Within PBE, cubic In4PN3 (P-43m) is found to have a shear modulus (Hill average) of 41.89 GPa, a Young's modulus (Hill average) of 110.0 GPa, an energy of mixing from InP and InN in the F-43m structure of 120.0 meV/atom, a Poisson's ratio (Hill average) of 0.313, a Vickers hardness (empirical estimate) of 6.326 GPa and a longitudinal speed of sound in a polycrystal of 5.066 km/s.
Janus SnSSe was studied in PET-MAD-S 1.6+D3(BJ) (machine-learned potential), where its energy of formation equals -0.50 eV/atom.